titanium manganese antimonide (Ti5MnSb2) [I4/mcm] | r2SCAN, from the optical spectrum | plasma frequency ω_p of the free electrons 2.67 eV
BaPd3Sb2 [C2/m] | r2SCAN+rVV10, from the optical spectrum | plasma frequency ω_p of the free electrons 3.40 eV